Computed values

gaseous bis(cyclopentadienyl)dimethylzirconium (ZrCp2Me2), C atom (bonded to 3 H and Zr; one of 2 alike), isolated molecule | HSE06 ΔSCF on r²SCAN+rVV10 geometries (remark: its lab check passed, but lacked some of these elements) | core-level C 1s binding energy (from the vacuum level, calibrated to one measured line) 288.39 eV | core-level C 1s binding-energy shift (relative to C bonded to 4 H in gaseous CH4) -2.45 eV
an isolated pair of neutral Be and Br atoms, lowest electronic state found, relative to the separate atoms | scalar-relativistic r²SCAN (remark: not checked against measurements) | interaction energy (0.1 Å apart) 9750.7 eV | interaction energy (0.125 Å apart) 6756.5 eV | interaction energy (0.15 Å apart) 4883.8 eV | interaction energy (0.2 Å apart) 2789.3 eV | interaction energy (0.25 Å apart) 1756.1 eV | interaction energy (0.3 Å apart) 1195.1 eV
gas-phase reaction AlMe2(SH) → AlMe2 + SH | ωB97M(2)//PBE0-D3(BJ) (remark: not checked against measurements) | bond dissociation enthalpy at 298 K 413.9 kJ/mol
Cl substituting for Al at the metastable form of the coincidence interface of IrAl(110) with O-terminated α-quartz SiO2(0001), one solute atom per 1.27 nm², matched at 10:6 surface cells, rotated by 0°, SiO2 strained by 1.4% and -0.6% | r²SCAN (remark: not checked against measurements; an idealized interface, with no sites tried inside the SiO2; the partner has distorted; the clean interface may be only metastable; the host has moments that may be an artifact; the solute relaxes over 1 Å off that site) | segregation energy from a substitutional site in bulk IrAl (negative if bound) (most stable site) -4.05 eV
gas-phase dissociation AlH3(NHMe2) → AlH2(NHMe2) + H | r²SCAN-D4//ωB97X-D3(BJ) (remark: not checked against measurements) | bond dissociation energy at 0 K 3.57 eV
c-boron nitride, tantalum atom occupying a boron lattice site (Ta$_{\mathrm{B}}$) | r²SCAN (remark: the spin is unsure) | unpaired electrons (charge +2) 0.0 | unpaired electrons (charge +1) 1 | unpaired electrons (charge 0) 2 | local moment on the Ta atom (charge +1, in its PAW sphere) 0.71 μB | local moment on the Ta atom (charge 0, in its PAW sphere) 1.36 μB
amorphous ternary oxide containing indium and gallium in a mole ratio of 1 to 5, In atom (neighbours O at 2.05, 2.12, 2.14, 2.19, 2.42 and 2.52 Å; nearest metal Ga at 2.95 Å; 4.65 Å from the defect) at an O vacancy (charge +1; the missing O was bonded to 3 Ga; nearest metals Ga at 1.7 Å, Ga at 1.8 Å, Ga at 2.3 Å, Ga at 2.7 Å and Ga at 3.4 Å) | r²SCAN (remark: a learned potential made the glass; the structure isn't a minimum in HSE06; this form is never the stable one in HSE06) | net s spin on the atom (in its PAW sphere) 0.002 electrons | net p spin on the atom (in its PAW sphere) 0.003 electrons | net d spin on the atom (in its PAW sphere) 0.002 electrons
the reaction CH2CO* → CH2* + CO* on Co(0001) | r²SCAN+rVV10//rev-vdW-DF2 (remark: the same calculation in rev-vdW-DF2 missed its lab check; the top lies below the separated reactants or products) | activation barrier from the adsorbed reactant -0.05 eV | energy of the transition state relative to the gas-phase reactant -1.51 eV